Computed values

- monoclinic Co3 Ni4 Pd1 in C2/m, monoclinic, pressurized to 10 GPa: PET-OMat-S (machine-learned potential) volume 11 Å³ per atom